Calculated properties

CdMg4ZnTe6 (Cm, #8) | WC (remark: doubtful: it includes the strain energy of another functional's geometry) | energy of mixing from CdZn5Te6 and CdMg5Te6 in the Cm structure: 12.57 meV/atom